First-principles data

Calculations on C₉H₁₀AgNO₃ (P2₁) with r²SCAN+rVV10 shifted to the HSE06 gap yield a long-wavelength index of refraction of 1.76, an electronic part of the relative permittivity (ε_el) of 3.11, a refractive index n (λ = 589 nm) of 1.80, a long-wavelength birefringence of 0.193, a refractive-index anisotropy at 589 nm of 0.216 and a ν_d of 26.
With r²SCAN shifted to the HSE06 gap, we obtain for AuBaSF (Cmme) a long-wavelength index of refraction of 2.32, an electronic part of the relative permittivity (ε_el) of 5.40, a refractive index n (λ = 589 nm) of 2.50, a long-wavelength birefringence of 0.177, a refractive-index anisotropy at 589 nm of 0.323 and a direct-transition absorption onset at α = 1 × 10⁴ cm⁻¹ of 2.39 eV.
Calculations on VNaCs₂Se₄ (P2₁/m) with r²SCAN+rVV10 shifted to the HSE06 gap yield a long-wavelength index of refraction of 2.28, an electronic part of the relative permittivity (ε_el) of 5.19, a refractive index n (λ = 589 nm) of 2.79, a long-wavelength birefringence of 0.041, a refractive-index anisotropy at 589 nm of 0.324 and a direct-transition absorption onset at α = 1 × 10⁴ cm⁻¹ of 2.16 eV.
Calculations on ordered KI₀.₈Cl₀.₂ (Immm) with r²SCAN+rVV10 shifted to the HSE06 gap yield a long-wavelength index of refraction of 1.70, an electronic part of the relative permittivity (ε_el) of 2.88, a refractive index n (λ = 589 nm) of 1.73, a long-wavelength birefringence of 0.004, a refractive-index anisotropy at 589 nm of 0.005 and a ν_d of 29.
Calculations on ordered PbZr₀.₈Ti₀.₂O₃ (P1) with r²SCAN shifted to the HSE06 gap yield a long-wavelength index of refraction of 2.33, an electronic part of the relative permittivity (ε_el) of 5.41, a refractive index n (λ = 589 nm) of 2.41, a long-wavelength birefringence of 0.046, a refractive-index anisotropy at 589 nm of 0.055 and a ν_d of 22.
In experiments on Bi2Te4O11 (chekhovichite, P21), the refractive index is 2.5 (at 589 nm, middle principal value). With r²SCAN shifted to the HSE06 gap + spin-orbit coupling, we obtain for monoclinic Bi₂Te₄O₁₁ a long-wavelength index of refraction of 2.25, an electronic part of the relative permittivity (ε_el) of 5.04, a refractive index n (λ = 589 nm) of 2.34, a long-wavelength birefringence of 0.068, a refractive-index anisotropy at 589 nm of 0.083 and a ν_d of 18.
Calculations on Mg2Ga2Te5 (P-3m1) with r²SCAN+rVV10 shifted to the HSE06 gap yield a long-wavelength index of refraction of 2.93, an electronic part of the relative permittivity (ε_el) of 8.57, a refractive index n (λ = 589 nm) of 3.39, a long-wavelength birefringence of 0.238, a refractive-index anisotropy at 589 nm of 0.732 and a direct-transition absorption onset at α = 1 × 10⁴ cm⁻¹ of 1.39 eV.
Calculations on HgInSeCl (P3m1) with r²SCAN+rVV10 shifted to the HSE06 gap yield a long-wavelength index of refraction of 2.37, an electronic part of the relative permittivity (ε_el) of 5.60, a refractive index n (λ = 589 nm) of 2.63, a long-wavelength birefringence of 0.041, a refractive-index anisotropy at 589 nm of 0.093 and a direct-transition absorption onset at α = 1 × 10⁴ cm⁻¹ of 2.50 eV.
With r²SCAN+U+rVV10 shifted to the HSE06 gap, we obtain for CrHBr₄ (C2/c) a long-wavelength index of refraction of 1.99, an electronic part of the relative permittivity (ε_el) of 3.96, a refractive index n (λ = 589 nm) of 2.10, a long-wavelength birefringence of 0.181, a refractive-index anisotropy at 589 nm of 0.189 and a ν_d of 10.
With r²SCAN+rVV10 shifted to the HSE06 gap, we obtain for ZrK₂Se₃ (Cmcm) a long-wavelength index of refraction of 2.25, an electronic part of the relative permittivity (ε_el) of 5.07, a refractive index n (λ = 589 nm) of 2.66, a long-wavelength birefringence of 0.229, a refractive-index anisotropy at 589 nm of 0.900 and a direct-transition absorption onset at α = 1 × 10⁴ cm⁻¹ of 2.01 eV.
Calculations on TlP₂ (P2₁/c) with r²SCAN shifted to the HSE06 gap + spin-orbit coupling yield a long-wavelength index of refraction of 3.72, an electronic part of the relative permittivity (ε_el) of 13.8, a refractive index n (λ = 589 nm) of 4.50, a long-wavelength birefringence of 0.382, a refractive-index anisotropy at 589 nm of 0.571 and a direct-transition absorption onset at α = 1 × 10⁴ cm⁻¹ of 0.86 eV.
Calculations on ordered CsSe₀.₅S₀.₅ (P2₁/c) with r²SCAN+rVV10 shifted to the HSE06 gap yield a long-wavelength index of refraction of 1.99, an electronic part of the relative permittivity (ε_el) of 3.96, a refractive index n (λ = 589 nm) of 2.10, a long-wavelength birefringence of 0.289, a refractive-index anisotropy at 589 nm of 0.403 and a ν_d of 9.4.
With r²SCAN+U shifted to the HSE06 gap, we obtain for Nb₂Ti₃Cr₃O₁₆ (P1) a long-wavelength index of refraction of 2.28, an electronic part of the relative permittivity (ε_el) of 5.22, a refractive index n (λ = 589 nm) of 2.49, a long-wavelength birefringence of 0.250, a refractive-index anisotropy at 589 nm of 0.496 and a direct-transition absorption onset at α = 1 × 10⁴ cm⁻¹ of 1.95 eV.
With r²SCAN+rVV10 shifted to the HSE06 gap, we obtain for CeCl₆F₂ (P-1) a long-wavelength index of refraction of 2.04, an electronic part of the relative permittivity (ε_el) of 4.16, a refractive index n (λ = 589 nm) of 2.30, a long-wavelength birefringence of 0.688, a refractive-index anisotropy at 589 nm of 0.856 and a direct-transition absorption onset at α = 1 × 10⁴ cm⁻¹ of 1.99 eV.
Calculations on C₁₁H₁₅NO (P-1) with r²SCAN+rVV10 shifted to the HSE06 gap yield a long-wavelength index of refraction of 1.68, an electronic part of the relative permittivity (ε_el) of 2.81, a refractive index n (λ = 589 nm) of 1.70, a long-wavelength birefringence of 0.231, a refractive-index anisotropy at 589 nm of 0.258 and a ν_d of 33.
Calculations on lithium titanyl arsenate (LiTiO(AsO₄)) (Pnma) with r²SCAN shifted to the HSE06 gap yield a long-wavelength index of refraction of 1.88, an electronic part of the relative permittivity (ε_el) of 3.54, a refractive index n (λ = 589 nm) of 1.92, a long-wavelength birefringence of 0.168, a refractive-index anisotropy at 589 nm of 0.183 and a ν_d of 35.
Calculations on SrAu2GeSe2S2 (C2) with r²SCAN+rVV10 shifted to the HSE06 gap yield a long-wavelength index of refraction of 2.64, an electronic part of the relative permittivity (ε_el) of 6.95, a refractive index n (λ = 589 nm) of 2.89, a long-wavelength birefringence of 0.227, a refractive-index anisotropy at 589 nm of 0.291 and a direct-transition absorption onset at α = 1 × 10⁴ cm⁻¹ of 2.57 eV.
With r²SCAN shifted to the HSE06 gap, we obtain for K2Cd2PoO6 (C2/m) a long-wavelength index of refraction of 1.89, an electronic part of the relative permittivity (ε_el) of 3.57, a refractive index n (λ = 589 nm) of 1.95, a long-wavelength birefringence of 0.090, a refractive-index anisotropy at 589 nm of 0.103 and a direct-transition absorption onset at α = 1 × 10⁴ cm⁻¹ of 3.09 eV.
With r²SCAN shifted to the HSE06 gap, we obtain for Ag₄NaF₇ (P1) a long-wavelength index of refraction of 2.20, an electronic part of the relative permittivity (ε_el) of 4.86, a refractive index n (λ = 589 nm) of 2.78, a long-wavelength birefringence of 0.740, a refractive-index anisotropy at 589 nm of 1.663 and a direct-transition absorption onset at α = 1 × 10⁴ cm⁻¹ of 1.82 eV.
Calculations on Be₂Sr₃O₅ (P2₁/c) with r²SCAN shifted to the HSE06 gap yield a long-wavelength index of refraction of 1.75, an electronic part of the relative permittivity (ε_el) of 3.05, a refractive index n (λ = 589 nm) of 1.77, a long-wavelength birefringence of 0.006, a refractive-index anisotropy at 589 nm of 0.009 and a ν_d of 49.
Calculations on Pu₂C₃N₆ (C2/m) with r²SCAN shifted to the HSE06 gap yield a long-wavelength index of refraction of 2.14, an electronic part of the relative permittivity (ε_el) of 4.58, a refractive index n (λ = 589 nm) of 2.24, a long-wavelength birefringence of 0.720, a refractive-index anisotropy at 589 nm of 0.842 and a direct-transition absorption onset at α = 1 × 10⁴ cm⁻¹ of 2.76 eV.
With r²SCAN+rVV10 shifted to the HSE06 gap, we obtain for La₂BaGe₂S₈ (Cc) a long-wavelength index of refraction of 2.32, an electronic part of the relative permittivity (ε_el) of 5.38, a refractive index n (λ = 589 nm) of 2.42, a long-wavelength birefringence of 0.044, a refractive-index anisotropy at 589 nm of 0.047 and a ν_d of 17.
Calculations on Rb2PbNiF6 (Fm-3m) with r²SCAN+U shifted to the HSE06 gap yield a long-wavelength index of refraction of 1.60, an electronic part of the relative permittivity (ε_el) of 2.56, a refractive index n (λ = 589 nm) of 1.62, a ν_d of 43, a direct-transition absorption onset at α = 1 × 10⁴ cm⁻¹ of 5.71 eV and a theoretical E_onset − E_g of 0.24 eV.
With r²SCAN+rVV10 shifted to the HSE06 gap, we obtain for Sb₂TeSe₂ (R3m) a long-wavelength index of refraction of 5.26, an electronic part of the relative permittivity (ε_el) of 27.7, a refractive index n (λ = 589 nm) of 5.41, a long-wavelength birefringence of 0.540, a refractive-index anisotropy at 589 nm of 1.214 and a direct-transition absorption onset at α = 1 × 10⁴ cm⁻¹ of 0.65 eV.
Calculations on C₁₆H₂₀CoN₁₄ (P-1) with r²SCAN+rVV10 shifted to the HSE06 gap yield a long-wavelength index of refraction of 1.74, an electronic part of the relative permittivity (ε_el) of 3.02, a refractive index n (λ = 589 nm) of 1.77, a long-wavelength birefringence of 0.376, a refractive-index anisotropy at 589 nm of 0.417 and a ν_d of 31.
With r²SCAN shifted to the HSE06 gap, we obtain for K₂B₄O₉H₄ (Pbcn) a long-wavelength index of refraction of 1.50, an electronic part of the relative permittivity (ε_el) of 2.26, a refractive index n (λ = 589 nm) of 1.51, a long-wavelength birefringence of 0.043, a refractive-index anisotropy at 589 nm of 0.044 and a ν_d of 88.
Calculations on C12H19N3O5 (C2) with r²SCAN+rVV10 shifted to the HSE06 gap yield a long-wavelength index of refraction of 1.65, an electronic part of the relative permittivity (ε_el) of 2.72, a refractive index n (λ = 589 nm) of 1.67, a long-wavelength birefringence of 0.223, a refractive-index anisotropy at 589 nm of 0.255 and a ν_d of 34.
Calculations on EuZrF7 (P21) with r²SCAN shifted to the HSE06 gap yield a long-wavelength index of refraction of 1.44, an electronic part of the relative permittivity (ε_el) of 2.06, a refractive index n (λ = 589 nm) of 1.44, a long-wavelength birefringence of 0.016, a refractive-index anisotropy at 589 nm of 0.018 and a ν_d of 98.
With r²SCAN shifted to the HSE06 gap, we obtain for BaLiB₉O₁₅ (R3c) a long-wavelength index of refraction of 1.54, an electronic part of the relative permittivity (ε_el) of 2.38, a refractive index n (λ = 589 nm) of 1.55, a long-wavelength birefringence of 0.003, a refractive-index anisotropy at 589 nm of 0.003 and a ν_d of 83.
Calculations on GaHgCl₃ (P2₁) with r²SCAN+rVV10 shifted to the HSE06 gap yield a long-wavelength index of refraction of 2.05, an electronic part of the relative permittivity (ε_el) of 4.20, a refractive index n (λ = 589 nm) of 2.13, a long-wavelength birefringence of 0.267, a refractive-index anisotropy at 589 nm of 0.340 and a ν_d of 18.
With r²SCAN+rVV10 shifted to the HSE06 gap, we obtain for L-antimony(III) oxyfluoride a long-wavelength index of refraction of 1.97, an electronic part of the relative permittivity (ε_el) of 3.86, a refractive index n (λ = 589 nm) of 2.02, a long-wavelength birefringence of 0.205, a refractive-index anisotropy at 589 nm of 0.232 and a ν_d of 25.
Calculations on HgNa₄Br₄ (I4/m) with r²SCAN+rVV10 shifted to the HSE06 gap yield a long-wavelength index of refraction of 1.73, an electronic part of the relative permittivity (ε_el) of 3.00, a refractive index n (λ = 589 nm) of 1.78, a long-wavelength birefringence of 0.034, a refractive-index anisotropy at 589 nm of 0.042 and a ν_d of 24.